Simulation summary

BaLi2GeSe4 in I-42m by r2SCAN+rVV10 -> formation enthalpy -1.34 eV atom⁻¹
calcium yttrium selenide Ca5Y2Se8 in Immm by r2SCAN meta-GGA -> average volume per atom 27.3 A^3/atom
C_B(0,-1) C_B(0,0) C_B(1,0) C_N(-1,-2) C_N(0,-1) C_N(0,-2) defect in hBN under (−1, −1)% strain by ΔSCF with r2SCAN -> E(triplet) − E(ground state) 1.35 eV
(0001)-oriented TlAs4O6Br surface in P6/mmm by band alignment in G0W0 (on r2SCAN's bands) -> G₀W₀ ionization energy (IE) of the lowest-energy facet 7.63 eV, EA (G0W0) 2.37 eV
lanarkite (Pb2O5S) by r2SCAN meta-GGA -> formation enthalpy -1.53 eV atom⁻¹ [measured: formation enthalpy = -280 kcal/mol (lanarkite)]
ordered Zr0.5Ti0.5Pd in Pmmn by r2SCAN meta-GGA -> net magnetic moment μ 0.00 μ_B/atom
intermetallic ThZr3Bi in I4/mmm by r2SCAN+rVV10 -> formation enthalpy -0.32 eV atom⁻¹
aluminum molybdenum rhenium oxide AlMoReO8 in P21/m by NEVPT2 -> vertical excitation energy to the ⁴T2 state of Cr(III) 1.97 eV, E(⁴T_1(F)) of Cr³⁺ 2.97 eV